First-principles data

ZrNiAl-type YPdAl was studied in r2SCAN, where its volume equals 19.8 Å³/atom.
Within r2SCAN, ZnAl2Se4 (#82) is found to have a density of 4.27 g/cm³, an energy above competing phases of -30 meV/atom and a cohesive energy of 3.67 eV/atom. Experimentally, it has a density of 4.37 g/cm³ (chalcopyrite type).